Simulation summary

Q: What does PET-OMAD-S (machine-learned potential) give for RhBaSi₂ (R3̄m)?
A: The G_Hill is 35.29 GPa, the polycrystalline Young's modulus (Hill) is 92.73 GPa, the elastic constant C11 is 162.7 GPa, the elastic constant C12 is 109.0 GPa, the elastic constant C13 is 34.26 GPa and the elastic constant C33 is 111.4 GPa.